Calculated properties

optB86b-vdW predicts that monoclinic Ni6Rh3Sc2Y [C2/m] (remark: doubtful: it includes the strain energy of another functional's geometry) has an E_f of -0.43 eV/atom.
r²SCAN gives rhombohedral CdSeSnTe [R3m] (remark: doubtful: it includes the strain energy of another functional's geometry) an E_f of -0.35 eV/atom.
r2SCAN+SOC predicts that NbVC [P21/m] has an E_f of -0.54 eV/atom.
BEEF-vdW predicts that orthorhombic BeBr2Cl2Cu2 [Fmm2] has an E_f of -0.84 eV/atom.
GGA-PBEsol gives trigonal AsF2O6PTi [P3m1] (remark: doubtful: it includes the strain energy of another functional's geometry) an E_f of -2.27 eV/atom.
r2SCAN+rVV10 gives TiSnTe4 [P3m1] (remark: doubtful: it includes the strain energy of another functional's geometry) an E_f of -0.45 eV/atom.
vdW-DF2 predicts that rhombohedral MnO3Pt [R-3] (remark: doubtful: it includes the strain energy of another functional's geometry) has an E_f of -1.19 eV/atom.
HSE predicts that tetragonal Ge3RhSr [I4mm] has an E_f of -0.64 eV/atom.
AM05 predicts that orthorhombic As3BiIn4 [Amm2] has an E_f of -0.11 eV/atom.
r2SCAN+SOC gives AgCuSn2 [P4/mmm] an E_f of 0.24 eV/atom.
HSE predicts that Ga3Ge [Fm-3m] has an E_f of 0.21 eV/atom.
GGA-PBEsol predicts that cubic CoNiSnZn [F-43m] has an E_f of -0.12 eV/atom.
SevenNet-l3i5 (machine-learned potential) predicts that V4CN [P-3m1] has an E_f of -0.68 eV/atom.
rVV10 gives Se4O9 [R-3] an E_f of -0.59 eV/atom.
HSE predicts that hexagonal InN2SnZr4 [P-6m2] has an E_f of -1.20 eV/atom.
r²SCAN gives Sr2HfSe4 [Pbam] an E_f of -1.99 eV/atom.
AM05 predicts that trigonal PbSiSn [P-3m1] has an E_f of 0.38 eV/atom.
LAK gives SrAg2S2 [I41/amd] (remark: doubtful: it includes the strain energy of another functional's geometry) an E_f of -1.13 eV/atom.
HSE predicts that trigonal ordered Cd0.5Hg0.5Te [P3m1] has an E_f of -0.44 eV/atom.
r²SCAN predicts that hexagonal AlAuCu6 [P-6m2] has an E_f of -0.10 eV/atom.
PET-OMat-S (machine-learned potential) predicts that tetragonal NbPt2V [P4/mmm] has an E_f of -0.59 eV/atom.
HSE gives AgAl7 [C2/m] (remark: doubtful: it includes the strain energy of another functional's geometry) an E_f of 0.01 eV/atom.
LDA gives AlSe [R3m] an E_f of -0.72 eV/atom.
vdW-DF3-opt2 gives orthorhombic BeCd2Mg2Se5 [Imm2] an E_f of -0.86 eV/atom.